DFT results

crystal, symmetry, system, theory, result
trigonal Ba₂SeH₂, #164, -, optB88-vdW, calculated E_g 2.41 eV
rhombohedral Ba₄N₂HI, #166, same cell size and shape as Ba₄N₂HBr, HSE06, calculated smallest direct gap 1.942 eV